{"compound": "ThAl", "space_group": "Cmcm", "system": "+3.6% strain applied along the [100] axis", "method": "r2SCAN meta-GGA", "density of states within about 0.2 eV of the Fermi level [states/eV per atom]": 0.930, "mean Fermi velocity [10⁵ m/s]": 3.669, "energy relative to the unstrained cell [meV/atom]": 7.779, "uniaxial stress, positive in tension [GPa]": 2.810}